PET-OMat-S (machine-learned potential) predicts that wurtzite CdS(11-20) surface in P63mc (t_film = 8.4 Å) has a surface energy of 0.31 J m⁻².
DFT-PBEsol gives HInO2(100) surface in Pmn21 (t_film = 10.0 Å) (remark: doubtful: it includes the strain energy of another functional's geometry) a surface energy of 1.24 J m⁻².
PET-OMat-S (machine-learned potential) predicts that Ta2W3(010) surface in Fmmm (t_film = 4.6 Å) has a surface energy of 2.77 J m⁻².
DFT (LDA) gives the (11-20) surface of Al3BAs4 in R3m (5.8 Å film) a surface energy of 0.72 J m⁻².
EAM (force field) gives PtCuAl4(100) surface in I422 (t_film = 12.3 Å) a surface energy of 1.25 J m⁻².
vdW-DF-cx predicts that the (010) surface of Si3CSn2 in Imm2 (11.8 Å film) (remark: doubtful: it includes the strain energy of another functional's geometry) has a surface energy of 1.21 J m⁻².
PBEsol+D3 gives CuBiSCl2(100) surface in Cmcm (t_film = 6.0 Å) (remark: doubtful: it includes the strain energy of another functional's geometry) a surface energy of 0.74 J m⁻².
EAM (force field) predicts that the (111) surface of L12 TaCo3 in Pm-3m (10.5 Å film) has a surface energy of 2.07 J m⁻².
WC predicts that TiNbO4(010) surface in Cmmm (t_film = 10.2 Å) (remark: doubtful: it includes the strain energy of another functional's geometry) has a surface energy of 0.67 J m⁻².
MACE-MPA-0 (machine-learned potential) predicts that monoclinic ZrO2(010) surface (t_film = 5.2 Å) has a surface energy of 2.11 J m⁻². In the lab, ZrO2 (monoclinic, P21/c) shows a mean surface energy of 3.4 J/m² (surface enthalpy, anhydrous surface, averaged over facets, calorimetry on nanoparticles).
CHGNet 0.3.0 (machine-learned potential) gives wurtzite BN(11-20) surface (t_film = 12.8 Å) a surface energy of 1.22 J m⁻².
SevenNet-0 (machine-learned potential) predicts that alpha-SnS(010) surface in Pnma (t_film = 6.0 Å) has a surface energy of 0.34 J m⁻².
rev-vdW-DF2 gives the (010) surface of SnSiO4 in Cmmm (6.4 Å film) (remark: doubtful: it includes the strain energy of another functional's geometry) a surface energy of 1.21 J m⁻².
RPBE gives cryolite-type Na3ScCl6(010) surface (t_film = 14.4 Å) (remark: doubtful: it includes the strain energy of another functional's geometry) a surface energy of 0.24 J m⁻².
MACE-MPA-0 (machine-learned potential) predicts that the (010) surface of CoNiSi2 in Pmc21 (17.3 Å film) has a surface energy of 2.96 J m⁻².
DFT (LDA) predicts that the (11-20) surface of TiSiC2 in P3m1 (9.7 Å film) (remark: doubtful: it includes the strain energy of another functional's geometry) has a surface energy of 2.30 J m⁻².
DFT-PBEsol gives BaMgGe(100) surface in P4/nmm (t_film = 6.9 Å) a surface energy of 0.86 J m⁻².
DFT-PBEsol gives MnFeNi(100) surface in I4mm (t_film = 3.6 Å) a surface energy of 3.03 J m⁻².
optB88-vdW gives NbPS(001) surface in Immm (t_film = 12.0 Å) (remark: doubtful: it includes the strain energy of another functional's geometry) a surface energy of 1.44 J m⁻².
BLYP gives GaNbO4(100) surface in I-4m2 (t_film = 7.6 Å) (remark: doubtful: it includes the strain energy of another functional's geometry) a surface energy of 0.46 J m⁻².
DFT-PBE gives the (001) surface of rock-salt TiN in Fm-3m (10.5 Å film) (remark: doubtful: it includes the strain energy of another functional's geometry) a surface energy of 1.29 J m⁻².
DFT-PBEsol gives PbCdSeTe(11-20) surface in R3m (t_film = 8.5 Å) a surface energy of 0.30 J m⁻².
DFT-PBEsol predicts that B2 RhAl(110) surface in Pm-3m (t_film = 6.4 Å) (remark: doubtful: it includes the strain energy of another functional's geometry) has a surface energy of 2.14 J m⁻².
DFT-r2SCAN gives the (110) surface of MnCo in Pm-3m (6.0 Å film) (remark: doubtful: it includes the strain energy of another functional's geometry) a surface energy of 2.67 J m⁻².
MACE-MPA-0 (machine-learned potential) gives NiAs-type VP(10-10) surface (t_film = 5.3 Å) a surface energy of 1.57 J m⁻².
SevenNet-0 (machine-learned potential) gives D023 ZrAl3(100) surface (t_film = 8.0 Å) a surface energy of 1.51 J m⁻².
DFT-r2SCAN predicts that MgCd2SeTe2(010) surface in Cm (t_film = 4.5 Å) has a surface energy of 0.28 J m⁻².
PET-OMat-S (machine-learned potential) predicts that TiVFe2(110) surface in P4/mmm (t_film = 8.1 Å) has a surface energy of 2.27 J m⁻².
DFT-PBE gives CrB-type NiB(001) surface (t_film = 8.9 Å) (remark: doubtful: it includes the strain energy of another functional's geometry) a surface energy of 2.58 J m⁻².
DFT-PBE gives monoclinic CoAs2(010) surface (t_film = 5.8 Å) (remark: doubtful: it includes the strain energy of another functional's geometry) a surface energy of 1.23 J m⁻².
PET-MAD-S 1.6 (machine-learned potential) predicts that CaBeZnGe2(100) surface in P4/nmm (t_film = 8.1 Å) has a surface energy of 0.92 J m⁻².
DFT-r2SCAN predicts that face-centered cubic Al(111) surface (t_film = 16.3 Å) has a surface energy of 0.97 J m⁻². In experiments on Al (Fm-3m), the mean surface energy is 1.14 J/m² (in ultra high vacuum or helium).